crystal  case  functional  remark  result
aqueous conversion of [Cu(NO3)(OH)(H2O)4] (octahedral, doublet, ligand bound by 1 O) to [Cu(NO3)(OH)(H2O)2] (square planar, doublet, ligand bound by 1 O)  balanced by liquid water; ligand, in any protonation state: nitrate  PBE0-D3(BJ)/SMD//B3LYP-D4 with no outer waters  not checked against measurements  ΔG°(25 °C) -9.8 kJ mol⁻¹
the reaction HCHO* → HCO* + H* on Ru(0001) precovered with 1.9 (Cp) per nm²  1.59 nm² cell  harmonic transition-state theory on r2SCAN+rVV10//rev-vdW-DF2  the same calculation in rev-vdW-DF2 missed its lab check on clean surfaces' barriers; any barrier to entering the layer is left out; may be too fast, as any rise to the separated fragments isn't counted; a reactant or product has no intact minimum  log10 of the reactive sticking coefficient at 300 °C, neglecting site blocking by the layer 0.0
bulk BP (F-43m) in which 1.56% of the boron sites are occupied by silicon (impurity density 6.7×10²⁰ cm⁻³)  periodic array of neutral dopants, at the undoped r2SCAN lattice, no spin-orbit coupling  LAK on r2SCAN geometries  the same calculation in HSE06 missed its lab check  m*e,opt of the undoped host in the RBA at matched carrier density 0.378 mₑ; unscreened ħω_p (undoped host, rigid bands, same electron concentration) 1.56 eV
reaction Ni(CH2CHCH2)(Cp)* + H* → Ni(Cp)* + CH3CHCH2* on Ni(111)  -  harmonic transition-state theory on optB88-vdW//rev-vdW-DF2  the same calculation in rev-vdW-DF2 missed its lab check on barriers; the program warned about an electronic state; the path may rise further; only an estimate, as no saddle converged  log₁₀(k1/s⁻¹), forward step, per site with θ = 1 for each adsorbed reactant, T = 200 °C 3.7; log₁₀(k1/s⁻¹), forward step, per site with θ = 1 for each adsorbed reactant, T = 300 °C 5.2; log₁₀(k1/s⁻¹), forward step, per site with θ = 1 for each adsorbed reactant, T = 400 °C 6.3; common logarithm of the rate constant of the back reaction in s⁻¹ per site, at 300 °C and unit coverages -5.9
Ge(111), with one H on each top Ge atom, after replacing 4.8 H per nm² by Cl  removal of one surface atom as GeCl4(g), 1.25 nm² cell  RPBE//r2SCAN+rVV10  not checked against measurements; an upper bound  removal energy of the most easily removed site found, with surface species providing any ligands 3.24 eV
amorphous gallium zinc oxide with an atomic Ga:Zn ratio of 1:1  O atom (bonded to 1 Ga and 3 Zn; 3.01 Å from the defect) at interstitial H (charge +1; as a hydroxyl; nearest metals Ga at 2.4 Å, Zn at 2.7 Å, Ga at 2.8 Å, Zn at 2.8 Å and Ga at 3.4 Å)  r2SCAN  not checked against measurements; a learned potential made the glass; without the cell's charged background, about 0.2 eV higher per unit of positive charge; with the core hole its sign may differ  initial-state O 1s core-level binding energy shift relative to the O average in the defect-free film 0.83 eV; initial-state oxygen 1s core-electron binding energy minus that of the same atom without the defect 0.63 eV
the fourth intermediate in the aqueous cleavage of the Si-N bond of Si(NH2)2(OH)-N(SiH3)2 (a cluster model of silicon nitride) by HF with HCl  3 further explicit waters, etchant at 1 mol/L, its parts already together, associative path; at this point: adduct  ωB97M-V/SMD//B3LYP-D4  -  Wiberg bond index of the Si–N bond to the leaving group 0.61; intrinsic atomic orbital partial charge on the central silicon atom 1.78 e; IAO charge on the leaving N -1.32 e; bond order (Wiberg) of the new Si–F linkage 0.45
α-cristobalite SiO2(101) slab bearing 4.9 single silanols (≡Si-OH) per square nanometer of surface  band of the symmetric Si-C stretch of CH3 bonded to Si (mixed with the symmetric Si-O stretch of O bonded to two Si; one mode per cell) at the reacting site before the step O-SiMe3* + ZrCp(NMe2)3 → O-Zr(C5H5)(NMe2)2* + SiMe3(NMe2) (earlier: SiMe3(NMe2) binds at O-H and loses NMe2 as HNMe2), 1.6 nm² cell  PBEsol  -  average length of the bonds undergoing the stretching vibration 1.864 Å
aqueous-phase [Ce(C5H7O2)(OH)(H2O)6]2+  tricapped trigonal prismatic, singlet, ligand bound by 2 carbonyl O; ligand, in any protonation state: acetylacetonate  ωB97M-V/SMD//B3LYP-D4 with 12 explicit outer waters  -  total IAO charge of the explicit outer hydration shell 0.38 e
amorphous In-Ga-Zn-O (In:Ga:Zn = 1:4:1)  O atom (bonded to 1 In, 1 Ga and 1 Zn; 3.44 Å from the defect) at an O vacancy (charge +2; the missing O was bonded to 1 In, 1 Ga and 1 Zn; nearest metals Zn at 2.2 Å, In at 2.4 Å, Ga at 2.7 Å, Ga at 3.2 Å and Ga at 3.8 Å)  r2SCAN  not checked against measurements; a learned potential made the glass; without the cell's charged background, about 0.2 eV higher per unit of positive charge; with the core hole its sign may differ  initial-state O 1s core-level binding energy shift relative to the O average in the defect-free film 0.12 eV; initial-state oxygen 1s core-electron binding energy minus that of the same atom without the defect 0.28 eV
rutile GeO2  Si substituting for Ge complexed with Al substituting for Ge (SiGe–AlGe), in its lowest form at each charge  DD-r2SCAN  its two charges lie on unlike sites or axes; not checked against measurements  (0/1−) level relative to the valence band maximum 1.02 eV; ∂(ε(0/-1) − E_VBM)/∂P -6 meV/GPa; linear pressure coefficient of E_CBM − ε(0/-1) 58 meV/GPa
β-N4Si3  Ti substituting for Si complexed with a Si antisite on the N site (TiSi–SiN), charge +2, spin 3/2, on the N site with 3 Si at a mean 1.74 Å, about Cs symmetry, nucleus: Si with 4 N at 1.71 to 1.78 Å, 3.09 Å from the atom with the most spin, mean of 2 alike  r2SCAN on HSE06 geometries  the ground state is unsure; the isotropic part lacks core polarization  ²⁹Si isotropic hyperfine coupling constant -6.29 MHz; anisotropic part b of the silicon-29 hyperfine interaction (where A∥ = a + 2b) -0.39 MHz